crystal, space group, theory, calculated band-gap energy [eV]
PdCo3Si4, "R3, rhombohedral", HSE06 hybrid DFT, 0.00